clean (110) surface of tungsten, reaction Mo(C6H6)2 → C12H11Mo* + H* (by C-H scission) at a full inhibitor layer of butanethiol (bound by BuSH → C4H9* + S* + ½ H2; 2.7 per nm²), less one molecule per cell,, slab cell with a surface area of 1.48 nm² by r2SCAN+rVV10 (remark: not checked against measurements; a higher saddle may lie on the way; a spectator ligand has slipped on or left its metal; an unconfirmed saddle; the inhibitors move aside, over an unknown barrier) => activation energy from the adsorbed state 0.53 eV
InGaZnO4 with an amorphous structure, O atom (of a hydroxyl; neighbours Ga at 1.86 Å (which has 5 O), In at 2.17 Å (6 O); H at 1.035 Å; 1.03 Å from the defect) at interstitial H (charge +1; as a hydroxyl; nearest metals Ga at 2.3 Å, Zn at 2.6 Å, In at 2.8 Å, In at 2.9 Å and In at 3.0 Å) by LAK with a full core hole on r2SCAN geometries (remark: such values missed their lab check; a learned potential made the glass; includes a lasting rearrangement of the glass) => chemical shift of the O K absorption edge onset vs. the same atom with the defect absent 1.20 eV, shift of the intensity-weighted mean energy of the O K-edge absorption vs. the same atom with the defect absent 1.03 eV
one Li atom on a free-standing pristine WS2 monolayer with the trigonal prismatic 1H structure, adsorption site, 81-atom periodic sheet by HSE06+rVV10 on r2SCAN+rVV10 geometries (remark: the spin state depends on the k-mesh) => HOMO energy relative to the vacuum level on the atom's side -3.62 eV, LUMO level, with the atom-side vacuum level as zero -3.36 eV
gaseous chlorodimethylindium (InMe2Cl), In atom (bonded to 2 C and Cl), molecule in isolation by r2SCAN+rVV10 => interatomic distance between bonded In and C atoms 2.14 Å, interatomic distance between bonded In and Cl atoms 2.38 Å
Si-CH3-terminated amorphous SiO2 (4.1 groups per nm²), reaction SiMe3(NMe2) → SiMe3* + NMe2* (opening one of the surface's Si-O bonds; SiMe3(NMe2) = (dimethylamino)trimethylsilane), supercell area 1.45 nm², p_gas = 10 Pa by transition-state theory on rev-vdW-DF2//r2SCAN+rVV10 (remark: this method missed its lab check on sticking probabilities; a higher saddle may lie on the way; an unconfirmed saddle; may include the release of crowding strain; one patch of a glass that a learned potential made; the product can fall back, so it assumes a further step that takes 1 s; the slab may have a lower form; with estimated vibrations) => log10(net TOF / s⁻¹) at 150 °C, without competing reactions -27.2, log10(net TOF / s⁻¹) at 250 °C, without competing reactions -24.9, log10(net TOF / s⁻¹) at 350 °C, without competing reactions -23.3, log10(net TOF / s⁻¹) at 450 °C, without competing reactions -22.2
F atom loss from gaseous GaHF2 to form GaHF by B2GP-PLYP-D3(BJ)//ωB97X-D3(BJ) (remark: not checked against measurements) => bond dissociation energy D_0 5.46 eV
tetragonal (P42/nmc) HfO2 with Er on 18.8% of the cation sites and compensating vacancies on 4.69% of the O sites, stress-free, one quasi-random Hf26Er6O61 cell by HSE (remark: the same calculation in r2SCAN+rVV10 missed its lab check; the tetragonal cell is distorted, and is tetragonal only on average; the cell is held, and may deform if free; nearer to cubic than to tetragonal) => average clamped static dielectric constant 28.5, lowest eigenvalue of the clamped static dielectric tensor 24.7, intermediate principal static dielectric constant at constant strain 25.8, ε_max^S (static, largest principal value) 35.1
Si(100)-(2×1) fully terminated by H–Si–Si–NH2 dimers, all oriented the same way along the row, reaction N-H* + BCl3 → N-BCl2* + HCl (first ligand exchange), lateral cell size 1.18 nm² by r2SCAN+rVV10 => newly formed B–N bond distance in the final state 1.39 Å
electron-induced heterolytic cleavage TiFCl2 → TiFCl⁺ + Cl⁻ in the gas phase by r2SCAN-D4//ωB97X-D3(BJ) (remark: not checked against measurements; an electronic state is unsure) => reaction threshold energy from thermochemistry at 0 K 9.15 eV
formation of Ga(SiH2CH3)(CH3)2 from Ga(CH3)3 and SiH2 via gas-phase insertion by ωB97X-D3(BJ) => reaction entropy change ΔS at 298 K and a pressure of 1 bar -136.9 J/(mol K), zero-point vibrational energy contribution to the heat of reaction 17.8 kJ/mol
clean (0001) surface of ruthenium, (cyclopentadienyl)tris(dimethylamido)hafnium adsorbed on a full inhibitor layer of diethyl sulfide (bound by Et2S → C2H5S* + C2H5*; 2.5 per nm²), less one molecule per cell,, supercell area 1.57 nm², p_gas = 10 Pa by transition-state theory on r2SCAN+rVV10 (remark: not checked against measurements; with estimated vibrations) => log10 of the fractional coverage of physisorbed or chemisorbed intact molecules in equilibrium with the gas at 250 °C, not counting reactions -1.6
amorphous In-Ga-Zn-O (In:Ga:Zn = 3:1:2), In atom (bonded to 4 O and 1 H; to 5 O without the defect; 2.05 Å from the defect) at an O vacancy holding one H (charge +1; as H on metal; the missing O was bonded to 3 In; nearest metals In at 2.1 Å, In at 2.2 Å, In at 2.6 Å, Zn at 3.3 Å and Zn at 3.5 Å) by LAK on r2SCAN geometries (remark: such values missed their lab check, which had only other elements; a learned potential made the glass) => QCC C_Q for In-115 277 MHz